First-principles data

[revPBE+D3(BJ)] Ba3Ca3GaBiO2 in P-4m2, #115 (remark: doubtful): electronic density of states near the Fermi level (within about 0.2 eV) = 0.199 states/eV per atom
[r2SCAN] SnSi3Ge4 in P-4m2, #115, uniaxial strain ε = +1.6% along [001]: directionally averaged hole effective mass (harmonic mean) = 0.118 m₀, E_strain = 1.949 meV/atom, uniaxial stress (+ tensile, − compressive) = 1.717 GPa
[SCAN] Cu2SnPAs in P4mm, #99 (remark: doubtful): electronic density of states near the Fermi level (within about 0.2 eV) = 0.310 states/eV per atom
[PBE+D3(BJ)] Sb2SeTe2, sheet: E_vac − E_CBM = 4.4 eV
[PBEsol] Co2InSb in C2/m, #12, (100) in-plane biaxial strain of -1.5%: electronic density of states near the Fermi level (within about 0.2 eV) = 0.783 states/eV per atom, E_strain = 5.700 meV/atom, half-trace of the in-plane stress tensor (compression negative) = -3.774 GPa
[MACE-MPA-0 (machine-learned potential)] Pt3RhAl4 in R3: lowest zone-centre optic mode frequency (negative when imaginary) = 86.51 cm-1
[PW91] CsCd13 in Fm-3c (remark: doubtful): electronic density of states near the Fermi level (within about 0.4 eV) = 0.284 states/eV per atom
[r2SCAN] MgTa11Si8 in P4/m, #83: electronic density of states near the Fermi level (within about 0.4 eV) = 0.334 states/eV per atom
[PBEsol] BiSb5Se3Te6, ultrathin sheet, uniaxial ε = -1.5% along the shortest lattice translation: E_vac − E_CBM = 4.3 eV
[PBE] ZrTi3O8 in C222, #21, uniaxial strain ε = -0.8% along [001]: V/N = 12 Å3/atom
[PBE+D3(BJ)] WMoP2I2 in P-6m2, at 4 GPa: V/N = 19 Å3/atom
[r2SCAN] MgCu2S2 in P-4m2, #115, keeping the MgCu2Se2 lattice: calculated band gap = 0.3 eV
[PET-OMat-S+D3(BJ) (machine-learned potential)] SrH4O3 in Pmc21, #26, (100) in-plane biaxial strain of +0.8%: E_strain = 0.250 meV/atom, half-trace of the in-plane stress tensor (compression negative) = 0.561 GPa
[PBE0@PBE] WMoS3Te in P3m1, #156, (0001) in-plane biaxial strain of +2% (remark: doubtful: the step to a band edge, which was taken from another method's bands, may not hold here): calculated band gap = 1.3 eV
[MACE-MPA-0 (machine-learned potential)] Rb3Cl2Br in P-6m2, #187, uniaxial strain ε = +2.4% along [0001]: E_strain = 2.021 meV/atom, uniaxial stress (+ tensile, − compressive) = 0.700 GPa
[LDA] BaSiSO6 in F-43m: V/N = 10 Å3/atom
[r2SCAN] CdVO3 in Cmcm, #63, initial space group Cmcm: lattice parameter a = 5.534 Å, b = 11.09 Å, lattice parameter c = 5.312 Å, mass per unit volume = 4.308 g/cc, mean nearest-neighbour (NN) spacing = 1.867 Å, shortest interatomic distance involving Cd = 2.128 Å
[SevenNet-0 (machine-learned potential)] ScFeO3 in R-3 (remark: without LO-TO splitting): top zone-centre optical mode = 599 cm-1
[PBEsol] Fe2PtPd3Ni2 in Amm2, #38, uniaxial strain ε = +3.6% along [010]: electronic density of states near the Fermi level (within about 0.2 eV) = 0.842 states/eV per atom, spin polarisation near the Fermi level = -60.63 %, largest atomic spin magnetic moment = 3.131 μB, E_strain = 8.340 meV/atom, uniaxial stress (+ tensile, − compressive) = 5.901 GPa
[GFN1-xTB (tight binding)] GaAlP2 in P3m1, #156, at 0.5 GPa: V/N = 22 Å3/atom
[optB88-vdW] MoReS2Se2 in P3m1: electronic density of states near the Fermi level (within about 0.2 eV) = 0.489 states/eV per atom
[WC] Mg2MoB6 in P6/mmm (remark: doubtful: it includes the strain energy of another functional's geometry): formation energy = -0.3 eV per atom
[PBE] AgB3P3 in Pm, #6: V/N = 17 Å3/atom
[revPBE] Ga3AlP2As2 in Amm2, #38: V/N = 23 Å3/atom